Simulation summary

Crystal; Space group; Theory; Remark; Formation energy per atom [eV/atom]
monoclinic Ga3In5Se5S3; Pm; r2SCAN+rVV10; doubtful: it includes the strain energy of another functional's geometry; -0.67